DFT results

GGA-PBEsol gives Zr5TiZn2In4 (I4/mmm) a D(E) averaged from about 0.4 eV below to about 0.4 eV above E_F of 0.763 states/eV per atom, a G_VRH of 52.77 GPa, a polycrystalline Young's modulus (Hill) of 135.9 GPa, a max. Γ phonon freq. (computed cell) of 233.7 cm⁻¹, an alloy formation enthalpy from the P4/mmm parent compounds Zr3ZnIn2 and Ti3ZnIn2 of 6.578 meV per atom and a Hill-averaged Poisson ratio of 0.288.